Simulation summary

the Ti-Nb-Pd compound TiNbPd₁₄ in Cmmm was studied in N12 (remark: doubtful), where its DOS near EF (about ±0.4 eV) equals 0.744 states/eV per atom.

Within r²SCAN, a V_Hf⁰ center (site 2 of 4) in Hf₄Ti₂CN₅ in P1 (24-atom host supercell) is found to have a DOS near EF (about ±0.4 eV) of 0.270 states/eV per atom.

A (101̄0) slab of barium zirconium oxide BaZrO₃ in R3̄c (d_slab = 6.8 Å) was studied in HSE06, where its mean nearest-neighbour (NN) spacing equals 2.073 Å, its slab thickness between the outermost nuclei equals 6.727 Å and its smallest interatomic separation equals 1.898 Å.

Within PET-OMat-S (machine-learned potential), HfTiSi in P4/nmm is found to have a volume of 17.3 Å3/atom.

the Hf-Cu compound Hf₅Cu₃ in P4/mmm was studied in r2SCAN+SOC, where its DOS near EF (about ±0.4 eV) equals 0.745 states/eV per atom.

Within PBEsol, a neutral Zr vacancy in HfZr in P-6m2 (under +3% of biaxial strain in the (0001) plane, 36-atom cell, Hf-rich) is found to have an E_f of 2.35 eV.

the ordered In₀.₅Ga₀.₅S(100) surface in C2/c (d_slab = 11.7 Å) was studied in HSE06, where its theoretical band-gap energy equals 0.30 eV.

the Ta-Rh compound TaRh₂ in Cmcm was studied in r²SCAN, where its a equals 3.802 Å, its b equals 12.03 Å, its unit-cell parameter c equals 3.932 Å, its mass density equals 14.28 g/cc, its mean nearest-neighbour (NN) spacing equals 2.669 Å and its smallest interatomic separation equals 2.632 Å.

Within r²SCAN, ordered ScP₀.₅As₀.₅ in R3̄m is found to have a ΔHf of -1.66 eV atom⁻¹.

An Y_Zr center (site 1 of 2) in ordered Hf₀.₅Zr₀.₃₇₅Ti₀.₁₂₅ in Pmn2₁ (1 out of 12) was studied in HSE06, where its DOS near EF (about ±0.4 eV) equals 0.644 states/eV per atom.

Within r²SCAN, a Ga_Ge center in Co₆BGe₂ in P6̄2m (1 out of 6) is found to have a ΔE_sub of -0.20 eV.

ordered TaMo₀.₅W₀.₅Ir₃Co₃ in Imm2 was studied in MACE-MPA-0 (machine-learned potential), where its ΔHf equals -0.30 eV atom⁻¹.

Within HSE06, an In_Ga center in vanadium gallium carbide V₃Ga₂C in P4₁32 (1 out of 8) is found to have a theoretical HOMO-LUMO energy gap ΔEHL of 0.000 eV.

Within HSE06, Nb substituting for Ta (site 2 of 2) in HfTi2TaN4 in P3m1 (16.7% Nb) (remark: doubtful: the cell isn't fully relaxed) is found to have a DOS near EF (about ±0.4 eV) of 0.278 states/eV per atom.

Within HSE06, a 2D sheet of ordered ZrSe₁.₅Te₀.₅ is found to have an electron affinity (EA) of 4.94 eV.

Within LDA, the yttrium platinum telluride Y₂PtTe in R3m is found to have a DOS near EF (about ±0.2 eV) of 0.333 states/eV per atom and a Fermi velocity averaged over the Fermi surface of 3.259 10⁵ m/s.